When orthorhombic ZnCdAsI [Pna21] is calculated with r²SCAN+rVV10, the shear modulus G is 13 GPa and the elastic modulus (E) is 34 GPa. When monoclinic V3N [P21] is calculated with DFT (r2SCAN), the shear modulus G is 112 GPa and the elastic modulus (E) is 292 GPa. When Pt3SnO8 [P2/m] is calculated with DFT (r2SCAN), the shear modulus G is 62 GPa and the elastic modulus (E) is 159 GPa. We ran DFT (r2SCAN) on rhombohedral Nb6HfBaRb6O21 [R3] and found that its shear modulus G is 39 GPa and its elastic modulus (E) is 105 GPa.